Calculated properties

HSE06 run on Si-I, Niᵢ–N(Si) pair, most stable configuration of each charge state finished: ΔV_rel (q = +1, E_F = E_V) = -12.1 Å^3, relaxation volume in charge state +1 with the Fermi level at the conduction band minimum = -15.0 Å^3, biaxial strain coefficient of the defect formation energy ((001) plane, tensile positive), lowest value over all orientations, charge state +1, Fermi energy at the valence-band edge = 79 meV/%, upper bound over defect orientations of the formation energy change per unit tensile biaxial strain in the (001) plane, charge +1, Fermi level at VBM = 118 meV/%, strain derivative of the defect formation energy for uniaxial stress along [110] (tensile strain positive), charge state +1, E_F at the VBM, minimum over defect orientations = -18 meV/%, max ∂E_form/∂ε for [110] uniaxial stress, tension positive, maximum taken over orientations, charge state q = +1, ε_F = VBM = 95 meV/%